1. Co2GeSi(001) surface [No. 4], 9.0 Å slab: PBEsol workfunction 4.59 eV
2. α-iron(110) surface, 16.0 Å slab: PBE net magnetic moment μ 2.30 μB/atom
3. WTiCN [No. 156]: MACE-MPA-0 (machine-learned potential) bulk modulus K 294 GPa
4. ZnNaAs [No. 129]: PBEsol calculated band gap E_g 0.44 eV
5. BST50 [No. 99], neutral O vacancy defect (site 4 of 4), 30-atom simulation cell: PBE greatest distance moved by any host atom 0.231 Å
6. purple plague (AuAl2) [Fm-3m], (111) surface, 13.9 Å film: PET-OMAD-S (machine-learned potential) surface energy σ 1.07 J m⁻²
7. Ti4ZrN5(100) surface [No. 12], 8.8 Å slab: BLYP workfunction 3.24 eV
8. SnGeSe4 [P2/m], sheet, 1 layer: rev-vdW-DF2 CBM depth below vacuum 5.75 eV